DFT results

At the TM level, ordered InTe0.5Se0.5 in P-6m2 (P-6m2 configuration, 33% heteroatomic pairs) shows a computed band gap of 0.3 eV.